Computed values

According to hybrid DFT (HSE06), an ultrathin sheet of ordered WTe<sub>1.5</sub>S<sub>0.5</sub> has a computed E<sub>g</sub> of 1.67 eV.